With Boltzmann equation in PBEsol, we obtain for hexagonal gadolinium indate (space group P6₃cm, No. 185) (temperature: 400) a phonon ⟨Γ/ω⟩ at 400 K (PBEsol, BTE) of 2.81 % and a relative contribution of phonon coherences to the lattice thermal conductivity at 400 K (BTE, PBEsol) of 6.99 %.